amorphous Al2O3 surface with an OH density of 7.2 nm⁻², inhibitor layer of 1-octanethiol (bound by OctSH + OH* → C8H17S* + H2O), 1.11 nm² supercell | rev-vdW-DF2//r2SCAN+rVV10 (remark: r2SCAN+rVV10 missed its lab check on layers' densities and losses; one patch of a glass that a learned potential made; the slab has a lower form) | reaction energy per added molecule (from 0 to 0.9 per nm²): -0.27 eV | reaction energy per added molecule (from 0.9 to 1.8 per nm²): -0.13 eV | reaction energy per added molecule (from 1.8 to 2.7 per nm²): -0.16 eV | reaction energy per added molecule (from 2.7 to 3.6 per nm²): -0.21 eV
gaseous SnHBr2⁺, singlet, cation of: dibromohydridotin | ωB97X-D3(BJ) | harmonic wavenumber (mode 1 of 6 in ascending order): 79 cm-1 | harmonic wavenumber (mode 2 of 6 in ascending order): 299 cm-1 | harmonic wavenumber (mode 3 of 6 in ascending order): 346 cm-1 | harmonic wavenumber (mode 4 of 6 in ascending order): 388 cm-1 | harmonic wavenumber (mode 5 of 6 in ascending order): 539 cm-1 | harmonic wavenumber (mode 6 of 6 in ascending order): 2061 cm-1
antipolar orthorhombic (Pbca) HfO2 with Sn on 6.25% of the cation sites and uncompensated vacancies on 3.12% of the O sites, stress-free, one quasi-random Hf30Sn2O62 cell | r2SCAN+rVV10 (remark: not checked against measurements) | energy relative to the polar Pca21 phase: -15.0 meV per formula unit
w-AlN with 12.5% Hf and 4.17% compensating vacancies on the cation sublattice, stress-free, single Al40Hf6N48 special quasirandom structure, collective polarization reversal through the hexagonal-BN-like intermediate | r2SCAN+rVV10 (remark: this method missed its lab check; real films switch at far lower fields) | intrinsic coercive field from the path's steepest slope (forward): 19.5 MV/cm | intrinsic coercive field from the path's steepest slope (backward): 19.3 MV/cm
wurtzite GaN (P63mc), point defect As_N, net charge 0 e | r2SCAN (remark: such values missed their lab check, which had only other elements) | initial-state Ga 2p binding-energy shift from the perfect crystal (mean over 4 atoms 2.3 Å from the defect's centre): 0.10 eV | initial-state Ga 2p binding-energy shift from the perfect crystal (one atom 3.2 Å from the defect's centre): 0.14 eV | initial-state Ga 2p binding-energy shift from the perfect crystal (one atom 3.7 Å from the defect's centre): 0.06 eV
Hf(OEt)4 adsorbed on α-cristobalite SiO2(101) with 4.9 single silanols per nm², coverage 0.61 per nm², reacted: HfC8H21O4 (with H from the surface, on O) | rev-vdW-DF2//r2SCAN+rVV10 (remark: the same calculation in r2SCAN+rVV10 missed its lab check; counts from the monomer, though the vapour can be largely dimers; other products may be lower) | reactive adsorption energy from the gas (negative if exothermic): -1.92 eV
substitutional S on one Si site 2.7 Å below the Si-terminated IrSi(011) surface, indices refer to a cell with b < a < c | rev-vdW-DF2 (remark: this method missed its lab check on pure metals; reference state: a whole plane shifted sideways, so it may depend on the slab's size) | segregation energy (from the like site 4.5 Å deep, negative if this site is favored): 0.42 eV
LaAl2Ge2 (P-3m1), r2SCAN structure | PBEsol + Boltzmann transport with a constant mean free path (remark: the same calculation in r2SCAN missed its lab check; so anisotropic that a polycrystal's value can lie far from the mean) | apparent carrier density from the size of the mean Hall coefficient at 295 K: 1.17 ×10²² cm⁻³ | Hall mobility at 295 K per nm of mean free path: 2.97 cm²/(V s)
Cl diffusion along the Σ5 (310)[001] symmetric tilt grain boundary in bcc Mo | RPBE (remark: the same calculation in r2SCAN missed its lab check) | activation energy including any defect formation (along [001]): 1.07 eV | activation energy including any defect formation (along [1-30]): 1.07 eV | activation energy in the easiest direction minus the bulk's: -1.92 eV | activation energy in the easiest direction minus the bulk's, plus the segregation energy: -3.47 eV
an O vacancy near the interface of amorphous SiO2 on amorphous InGaZnO4 (model 2), 3.0 Å into the amorphous SiO2 from interface 2, at a site bonded to 2 Si | HISS (remark: one site in one model; one charge is only metastable; the same calculation in HSE06 missed its lab check) | transition level above valence band of amorphous InGaZnO4 (+2/+1): 4.17 eV
bare W(110), full inhibitor layer of (dimethylamino)trimethylsilane (bound by SiMe3(NMe2) → SiC5H14N* + ½ H2), 1.48 nm² cell, 2.0 molecules per nm² | r2SCAN+rVV10 (remark: this method missed its lab check on layers' densities and losses) | mean reaction energy per molecule: -1.43 eV | reaction energy of putting back the most weakly held molecule: -1.31 eV
N2 as a molecular interstitial in an amorphous oxide with cation composition In:Zn = 5:1, site: beside a void, species at charge 0: N2 molecule, metal bonds: none for one N and In at 2.56 Å for the other, Fermi level: CBM, reference: N2 gas | DD-PBE0 (remark: a learned potential made the glass; not checked against measurements; without dispersion; one site in one model) | formation energy (charge 0): 1.30 eV
rhombohedral Bi2Te3 (R-3m), interstitial C, with the pure elements as reservoirs | HSE06 (remark: a lower state may be missing; not checked against measurements) | formation energy with Fermi level in mid gap: 4.55 eV | most stable charge with Fermi level in mid gap: -2 e | formation energy with Fermi level at valence band top (charge +4): 3.60 eV | formation energy with Fermi level at valence band top (charge +3): 3.79 eV | formation energy with Fermi level at valence band top (charge +2): 4.02 eV | formation energy with Fermi level at valence band top (charge -2): 5.38 eV
m-HfO2, nearest-neighbor Zr_Hf–V_O pair, charge 0, on the O site with 4 Hf at 2.14 to 2.25 Å, atom: Zr with 6 O at 2.05 to 2.25 Å, part of the defect | r2SCAN ΔSCF (remark: such values missed their lab check, which had only other elements) | initial-state part of the Zr 3d shift (relative to Zr on Hf's site at charge 0): -0.46 eV
reaction Mo(N(CH3)2)4* → Mo(CH3NCH2)(N(CH3)2)3* + H* on Si-terminated tetragonal MoSi2(112) precovered with 15.7 Si per nm², surface cell area 1.65 nm² | harmonic transition-state theory on r2SCAN+rVV10//rev-vdW-DF2 (remark: the same calculation in rev-vdW-DF2 missed its lab check on clean surfaces' barriers; the surface itself rearranges; the layer rearranges into a lower form than its reference; an adsorbed state may be short-lived; the barrier may be too high, as the path starts above the reactants' lowest state; the search may have missed a lower arrangement of the layer; the layer is metastable; may be too fast, as any rise to the separated fragments isn't counted) | log10 of the forward rate constant in s⁻¹ (200 °C): -0.4 | log10 of the forward rate constant in s⁻¹ (300 °C): 1.9 | log10 of the forward rate constant in s⁻¹ (400 °C): 3.6
amorphous InGaZnO4 with 6.9 OH per nm², surface O atom (bonded to H, Zn and Ga; donating an H bond to Br; 0.5 Å below the adsorbate-free surface's top heavy atom) beside reacted HBr (split into Br (on Ga) and H (on O)), coverage 0.86 per nm² | HSE06 ΔSCF on r2SCAN+rVV10 geometries (remark: its lab check passed, but had no case like this; one small patch, and a learned potential made the glass; the surface is metastable, as it has a lower form; other products may be lower) | core-level O 1s binding energy (from the vacuum level of the adsorbate-free surface, calibrated to one measured line): 536.54 eV | core-level O 1s binding-energy shift (relative to the substrate's own line): 2.00 eV
TiClBr⁺ + Br + 2e⁻ channel in electron ionization of gaseous TiClBr2 | r2SCAN-D4//ωB97X-D3(BJ) (remark: not checked against measurements) | thermochemical threshold energy at 0 K: 11.90 eV
Si (Fd-3m), Tl on Si's site at the intrinsic stacking fault on (111), charge -1, relative to its site in the bulk | HSE06 on r2SCAN geometries (VASP) (remark: not checked against measurements) | site energy (0.4 Å from the fault's middle, in hexagonal stacking): -0.113 eV | site energy (2.8 Å from the fault's middle, in hexagonal stacking): -0.080 eV
free pair of neutral germanium and lead atoms, unrestricted formalism, lowest electronic state obtained | scalar-relativistic MP2 (remark: unlike r2SCAN's) | net number of unpaired spins (2 Å apart): 0.00
Ga2O3 (amorphous), O atom (bonded to 3 Ga; to 4 Ga without the defect; 3.57 Å from the defect) at interstitial H (charge +1; as a hydroxyl; nearest metals Ga at 2.4 Å, Ga at 2.5 Å, Ga at 2.7 Å, Ga at 3.1 Å and Ga at 3.3 Å) | r2SCAN (remark: such values missed their lab check; a learned potential made the glass; includes a lasting rearrangement of the glass) | quadrupole coupling C_Q of ¹⁷O: 5.16 MHz | field-gradient asymmetry η: 0.38
the gas-phase reaction Sb(NEtMe)3 → SbH(NEtMe)2 + MeN=CHMe | transition-state theory on ωB97M(2)//PBE0-D3(BJ) (remark: not checked against measurements) | log10 of the high-pressure rate constant in s⁻¹ (200 °C): -14.3 | log10 of the high-pressure rate constant in s⁻¹ (300 °C): -9.4 | log10 of the high-pressure rate constant in s⁻¹ (400 °C): -6.0
amorphous In-Ga-Zn oxide (In:Ga:Zn = 3:1:1), O atom (bonded to 1 In, 1 Ga and 2 Zn; 3.01 Å from the defect) at interstitial H (charge -1; as a hydroxyl; nearest metals Zn at 2.3 Å, Zn at 2.5 Å, In at 2.5 Å, In at 2.8 Å and Ga at 3.0 Å) | r2SCAN (remark: such values missed their lab check; a learned potential made the glass; metals trap two of the electrons, and in HSE06 such forms are almost never as stable as charge +1; includes a lasting rearrangement of the glass) | quadrupole coupling C_Q of ¹⁷O: -2.89 MHz | field-gradient asymmetry η: 0.87
Sb interstitial in hydrogenated amorphous silicon nitride (a-SiN:H, 20 at.% H), for q = 0, averaged over cells with only the lowest-energy site of each counted | HSE06 on r2SCAN geometries (remark: not checked against measurements; the glass is a bond-switching model) | solution energy (against a free Sb atom): -0.49 eV
Si2N2O (Cmc21), nearest-neighbor V_O–H_i pair, charge -2, spin 1/2, about C1 symmetry, nucleus: Si with 1 O at 1.64 Å and 3 N at 1.70 to 1.74 Å, 4.66 Å from the atom with the most spin | PBEsol on HSE06 geometries (remark: the isotropic part lacks core polarization) | isotropic ²⁹Si hyperfine coupling a: -31.3 MHz | axial ²⁹Si hyperfine coupling b (A∥ = a + 2b): -1.99 MHz
Ni–ring bond cleavage in adsorbed Ni(cyclo[C(CHCH3)CHCHCHCH]) on Ni(111), giving Ni* and cyclo[C(CHCH3)CHCHCHCH]* | harmonic transition-state theory on optB88-vdW//rev-vdW-DF2 (remark: the same calculation in rev-vdW-DF2 missed its lab check on barriers) | log10 of the forward rate constant in s⁻¹ (200 °C): 9.0 | log10 of the forward rate constant in s⁻¹ (300 °C): 9.6 | log10 of the forward rate constant in s⁻¹ (400 °C): 10.0 | log10 of the backward rate constant in s⁻¹ (300 °C, per site at unit coverages): 9.7
Ru (0001), bare, inhibitor layer of hexamethyldisilazane (bound by SiMe3(NHSiMe3) → Si2C6H18N* + ½ H2), in-plane cell area 1.57 nm², areal density of 0.6 molecules/nm² | r2SCAN+rVV10 | mean length of the Si-Ru bonds to the surface: 3.04 Å | mean length of the C-Ru bonds to the surface: 2.28 Å | mean length of the N-Ru bonds to the surface: 2.39 Å | mean Bader charge of a molecule's largest adsorbed fragment: -0.28 e | change in the cell's dipole moment from the uninhibited surface (positive if its positive end points outward): 1.01 e Å
zinc-blende SiGe, nearest-neighbor B_Ge–H_i pair, ordered alloy phase, charge state q = -1, electron spin 1/2, C_3v-like geometry | PBEsol on HSE06 geometries (remark: this charge is never the stable one; probably depends on the cell's size) | net spin on all the B atoms: 0.07 electrons | net spin on all the Ge atoms: 0.26 electrons | net spin on all the H atoms: 0.05 electrons | net spin on all the Si atoms: 0.62 electrons
MnO2⁺ + F + 2e⁻ channel in electron ionization of gaseous MnO2F | B2GP-PLYP-D3(BJ)//ωB97X-D3(BJ) (remark: not checked against measurements; the double hybrid and the other functionals disagree; a ground state's spin is unsure; spin-contaminated; an electronic state is unsure) | thermochemical threshold energy at 0 K: 16.49 eV
Te-substituted Pca2₁ ZrO2, 12.5% of cation sites, no applied stress, one SQS realization with cell contents Zr28Te4O64 | r2SCAN+rVV10 | volume per cation site: 34.52 Å³ | mean polar displacement of the anions from their fluorite sites: 0.268 Å
3C-SiC (F-43m), nearest-neighbor N_C–V_Si pair, 3C polytype, charge 0, spin 3/2, about C3v symmetry, nucleus: N with 3 Si at 1.78 Å, part of the defect, 3.45 Å from the atom with the most spin | DD-PBE0 on HSE06 geometries (remark: a state with opposed spins is lower; not HSE06's ground state) | isotropic ¹⁴N hyperfine coupling a: 3.31 MHz | axial ¹⁴N hyperfine coupling b (A∥ = a + 2b): 1.06 MHz | quadrupole coupling eQVzz/h of ¹⁴N: -2.16 MHz | net spin on the atom (in its Voronoi cell): 0.065 electrons
wet-etch step in which aqueous HF cleaves the Si-H bond of SiGe (modeled as the cluster Si(GeH3)(OH)2-H), 3 extra explicit H2O, [etchant] = 1 M, associative alternative to the lowest pathway found | LC-ωPBE-D3(BJ)/SMD//B3LYP-D4 (remark: this method missed its lab check; a structure keeps a stray imaginary mode) | Gibbs energy barrier at 25 °C (largest rise from the reactants or any minimum reached first): 74.5 kJ/mol
the gas-phase ion-pair formation e⁻ + La(vinyl)Cl2 → La(vinyl)Cl⁺ + Cl⁻ + e⁻ | CCSD(T)//ωB97X-D3(BJ) (remark: not checked against measurements) | thermochemical threshold energy at 0 K: 7.18 eV